First-principles data

Formula & Space group & System & Theory & Result \\
\hline
Ga2GeI2 & I-4m2 & temperature: 300, bands: hse06, carriers: holes, doping: 19 & AMSET (r²SCAN's bands fitted to HSE06's, with spin-orbit coupling) & Seebeck coefficient with 10¹⁹ holes per cm³ at 300 K by AMSET 296 μV/K \\
InTiTaO6 & P42nm & temperature: 300, bands: hse06, carriers: holes, doping: 19 & AMSET (r²SCAN's bands fitted to HSE06's, with spin-orbit coupling) & Seebeck coefficient with 10¹⁹ holes per cm³ at 300 K by AMSET 314 μV/K; peak power factor with holes at 300 K by AMSET 8.7 μW/(cm K²); peak figure of merit with holes at 300 K for an assumed lattice 0.24 \\
LiBeSi$_2$P & P3m1 & temperature: 300, carriers: holes, doping: 19 & AMSET in r²SCAN & Seebeck coefficient with 10¹⁹ holes per cm³ at 300 K by AMSET 272 μV/K \\
Au2S & Pbcm & temperature: 300, carriers: holes, doping: 19 & AMSET in r²SCAN with spin-orbit coupling & Seebeck coefficient with 10¹⁹ holes per cm³ at 300 K by AMSET 214 μV/K \\
sodium tetratellurite (Na$_2$Te$_4$O$_9$) & P-1 & - & AMSET (r²SCAN's bands fitted to HSE06's, with spin-orbit coupling) & Seebeck coefficient with 10¹⁹ holes per cm³ at 300 K by AMSET 428 μV/K; rate at which polar phonons scatter holes in the pure crystal at 300 K 224.3 per ps; share of polar phonons in the pure crystal's scattering of holes at 300 K 70 % \\
CuGaSeS & I2$_1$2$_1$2$_1$ & - & AMSET (r²SCAN's bands fitted to HSE06's, with spin-orbit coupling) & Seebeck coefficient with 10¹⁹ holes per cm³ at 300 K by AMSET 303 μV/K; mobility of holes at 300 K by AMSET along the second-best axis 71 cm²/(V s); rate at which polar phonons scatter holes in the pure crystal at 300 K 31.4 per ps; share of polar phonons in the pure crystal's scattering of holes at 300 K 96 % \\
PbGeTe2 & R3m & temperature: 300, carriers: holes, doping: 19 & AMSET in r²SCAN with spin-orbit coupling & Seebeck coefficient with 10¹⁹ holes per cm³ at 300 K by AMSET 295 μV/K \\
PdPt$_2$S$_6$ & P2$_1$/c & temperature: 300, bands: hse06, carriers: holes, doping: 19 & AMSET (r²SCAN's bands fitted to HSE06's, with spin-orbit coupling) & Seebeck coefficient with 10¹⁹ holes per cm³ at 300 K by AMSET 486 μV/K \\
ZnB2S4 & I-4 & temperature: 300, carriers: holes, doping: 19 & AMSET in r²SCAN with spin-orbit coupling & Seebeck coefficient with 10¹⁹ holes per cm³ at 300 K by AMSET 425 μV/K \\
CuZn$_2$AlS$_4$ & I-42m & temperature: 300, bands: hse06, carriers: holes, doping: 19 & AMSET (r²SCAN's bands fitted to HSE06's, with spin-orbit coupling) & Seebeck coefficient with 10¹⁹ holes per cm³ at 300 K by AMSET 344 μV/K; peak power factor with holes at 300 K by AMSET 15.0 μW/(cm K²); peak figure of merit with holes at 300 K for an assumed lattice 0.26 \\
CaSnN2 & R-3m & temperature: 300, carriers: holes, doping: 19 & AMSET in r²SCAN with spin-orbit coupling & Seebeck coefficient with 10¹⁹ holes per cm³ at 300 K by AMSET 427 μV/K \\
ordered PbZr$_{0.25}$Ti$_{0.75}$O$_3$ & I4mm & temperature: 300, bands: hse06, carriers: holes, doping: 19 & AMSET (r²SCAN's bands fitted to HSE06's, with spin-orbit coupling) & Seebeck coefficient with 10¹⁹ holes per cm³ at 300 K by AMSET 238 μV/K; peak power factor with holes at 300 K by AMSET 11.6 μW/(cm K²); peak figure of merit with holes at 300 K for an assumed lattice 0.26 \\
sodium thioantimonate(III) (Na$_3$SbS$_3$) & P2$_1$3 & - & AMSET (r²SCAN's bands fitted to HSE06's, with spin-orbit coupling) & Seebeck coefficient with 10¹⁹ holes per cm³ at 300 K by AMSET 567 μV/K; rate at which polar phonons scatter holes in the pure crystal at 300 K 246.6 per ps; share of polar phonons in the pure crystal's scattering of holes at 300 K 90 % \\
GeSb$_2$I$_2$ & R-3m & temperature: 300, bands: hse06, carriers: holes, doping: 19 & AMSET (r²SCAN's bands fitted to HSE06's, with spin-orbit coupling) & Seebeck coefficient with 10¹⁹ holes per cm³ at 300 K by AMSET 163 μV/K \\
BaPb$_3$Ti$_4$O$_{12}$ & I4mm & temperature: 300, bands: hse06, carriers: holes, doping: 19 & AMSET (r²SCAN's bands fitted to HSE06's, with spin-orbit coupling) & Seebeck coefficient with 10¹⁹ holes per cm³ at 300 K by AMSET 185 μV/K; peak power factor with holes at 300 K by AMSET 4.2 μW/(cm K²); peak figure of merit with holes at 300 K for an assumed lattice 0.11 \\
BaAlGeH & P3m1 & temperature: 300, bands: hse06, carriers: holes, doping: 19 & AMSET without the carriers' screening of phonons (r²SCAN's bands fitted to HSE06's, with spin-orbit coupling) & Seebeck coefficient with 10¹⁹ holes per cm³ at 300 K by AMSET 265 μV/K \\